| compound | space group | functional | remark | energy relative to the composition-weighted average of Co2NiGa3 and Ru2NiGa3 in their P4/mmm forms [meV atom⁻¹] |
|---|---|---|---|---|
| tetragonal Co3Ga6Ni2Ru | I4mm | PET-OMat-S (machine-learned potential) | doubtful: the cell and its end members may not have kept one structure | 0.867 |